dissociation of adsorbed Mo(NH2)F4 into adsorbed Mo(NH)F4 and H on Mo/N-terminated β-Mo2N(001) by harmonic transition-state theory on r2SCAN+rVV10//rev-vdW-DF2 (remark: the same calculation in rev-vdW-DF2 missed its lab check on barriers) → log10 of the backward rate constant in site⁻¹ s⁻¹ at 300 °C and unit coverages 1.2
bare NiSi(010), in the setting Pnma, whose b is the shortest axis, C atom (in C2F3O; bonded to 3 F and C) of reacted CF3COOH (split into OH (on Si) and C2F3O (on Ni and Si)), coverage 0.89 per nm² by r2SCAN ΔSCF on r2SCAN+rVV10 geometries (remark: its lab check passed, but had no case like this; the thin slab distorts; the surface is metastable, as it has a lower form; other products may be lower) → C 1s core-level binding energy (CLBE, Fermi-level reference, aligned to one measured peak) 290.92 eV
amorphous Al2O3 with 7.2 OH/nm², SiH2Cl2 adsorbed, 1.11 nm² cell, gas at 10 Pa by transition-state theory on ωB97M-V//r2SCAN+rVV10 (remark: not checked against measurements; includes a surface proton's move; one patch of a glass that a learned potential made; the slab has a lower form) → log10(θ) at adsorption-desorption equilibrium for the intact molecule, 250 °C, reactions ignored -3.5
isolated neutral O–Ti diatomic system, lowest electronic state found, relative to the separate atoms by scalar-relativistic ωB97M-V (remark: not checked against measurements) → two-body interaction energy at 0.125 Å separation 8874.1 eV, two-body interaction energy at 0.15 Å separation 6500.9 eV, two-body interaction energy at 0.2 Å separation 3767.8 eV, two-body interaction energy at 0.25 Å separation 2344.3 eV, two-body interaction energy at 0.3 Å separation 1551.3 eV, two-body interaction energy at 0.35 Å separation 1083.5 eV
electron-impact ion-pair formation from gas-phase GeFBr3 giving GeFBr2⁺ and Br⁻ by ωB97M-V//ωB97X-D3(BJ) (remark: not checked against measurements) → thermodynamic threshold energy at 0 K 8.40 eV
clean ruthenium (0001) surface, reaction CoCp(CO)2 → C7H4CoO2* + H* (by C-H scission; CoCp(CO)2 = dicarbonyl(cyclopentadienyl)cobalt), 1.01 nm² cell, gas at 10 Pa by transition-state theory on optB88-vdW//r2SCAN+rVV10 (remark: r2SCAN+rVV10 missed its lab check on sticking probabilities; a lower path may exist; assumes that the H is carried off; with estimated vibrations) → common logarithm of the net per-site reaction rate in s⁻¹ at 150 °C, competition from other reactions ignored 4.2, common logarithm of the net per-site reaction rate in s⁻¹ at 250 °C, competition from other reactions ignored 4.2, common logarithm of the net per-site reaction rate in s⁻¹ at 350 °C, competition from other reactions ignored 4.2, common logarithm of the net per-site reaction rate in s⁻¹ at 450 °C, competition from other reactions ignored 4.2
IGZO (P2/m), complex formed by Zn-site Al and Zn-site Li, with its cations ordered, in its lowest form at each charge by HSE (remark: the supercell may bias an open shell's anisotropy; not checked against measurements) → lowest principal elastic dipole moment at charge +1 and E_F = E_v (positive sign: defect expands the lattice) -9.4 eV, second-largest principal value of the elastic dipole tensor P_ij at q = +1 with the Fermi level at the valence band edge (positive sign for expansion) -7.1 eV, P_1 in the +1 charge state for E_F = E_v (elastic dipole principal values ordered P_1 ≥ P_2 ≥ P_3, positive for dilatation of the crystal) -0.2 eV
dinickel silicide (Pnma), vacancies created by randomly removing Si atoms, 6.2 per 100 lattice sites, or 19% of the Si sites by GGA-PBEsol → N(E_F) 0.51 states/(eV atom)
C11b WSi2(110) homojunction with an interfacial chlorine coverage of 7.1 atoms/nm², listed from the bottom up, close-packed rows parallel by PBEsol + Landauer transport (remark: the same calculation in r2SCAN missed its lab check on sharp joins of pure metals; an idealized interface; sensitive to the cell, as the crystal has few channels) → ASR (area-specific resistance) 9.61 fΩ m², electron reflection coefficient R (mean) 56.9 %, ballistic Landauer conductance per unit area 0.05918 ×10¹⁵ S/m²
amorphous SiO2 with 4.1 OH/nm², reaction O-H* + Hf(OtBu)4 → O-Hf(OtBu)3* + tBuOH (Hf(OtBu)4 = tetrakis(tert-butoxo)hafnium) at a full inhibitor layer of bis(dimethylamino)dimethylsilane (bound by SiMe2(NMe2)2 + H* → SiC4H12N* + C2H7N; 2.1 per nm²), 1.45 nm² cell by r2SCAN+rVV10 (remark: not checked against measurements; crowded by its periodic images; one patch of a glass that a learned potential made; the slab has a lower form) → ΔE‡ (from the adsorbed state) 1.58 eV
Ruddlesden-Popper Sr2TiO4 supercell (4 f.u.) in which Zr replaces 2 of the Ti atoms, lowest arrangement found, stress-free, space group P21/c by GGA-PBEsol (remark: not checked against measurements) → calculated E_g 2.6 eV
reaction Sc(MeCp)3* → Sc(cyclo[C(CH2)CHCHCHCH])(MeCp)2* + H* on Al/Sc-terminated Al3Sc(111) by rev-vdW-DF2 (remark: this method puts whole depositions too far uphill; a bond is so stretched that an adsorbate may be little more than its pieces) → ΔE_rxn (species adsorbed separately) -0.34 eV
diamond (carbon), substitutional Cu, in its lowest form at each charge by HSE → defect relaxation volume in charge state -2 at E_F = E_VBM 9.7 Å^3, relaxation volume for q = -2, E_F at the CBM 7.9 Å^3, gradient of formation energy against tensile biaxial strain, (001) plane, charge -2, p-type limit (E_F at VBM) -499 meV/%, strain derivative of the defect formation energy for uniaxial stress along [110] (tensile strain positive), charge state -2, E_F at the VBM, minimum over defect orientations -290 meV/%, upper limit over orientations of the formation energy vs. tensile strain slope, uniaxial stress along [110], charge -2, Fermi energy at the valence band edge -204 meV/%
Hf substituting for one Rh atom in the first layer of the Rh(110) surface by r2SCAN+rVV10 on rescaled rev-vdW-DF2 geometries (remark: the same calculation in rev-vdW-DF2 missed its lab check on pure metals) → Hf-for-Rh substitution energy vs. solid hafnium and rhodium -2.95 eV, energy of the impurity at this site relative to the same kind of site 5.2 Å deep (negative means more stable here) -0.27 eV
amorphous In-Ga-Zn-O (In:Ga:Zn = 2:2:1), O atom (bonded to 1 In and 2 Ga at 1.80 to 2.17 Å) (the higher in coupling of 2 such), defect-free, quenched sample 3 by LAK on r2SCAN geometries (remark: such values missed their lab check; a learned potential made the glass) → electric quadrupole coupling constant C_Q of the O-17 nucleus 4.68 MHz
gaseous GaH2(SMe), name: dihydrido(methanethiolato)gallium by B2GP-PLYP-D3(BJ)//ωB97X-D3(BJ) (remark: not checked against measurements) → IE_v 9.25 eV, adiabatic IE 8.81 eV, EA_adiab 0.33 eV, VDE (anion) 1.18 eV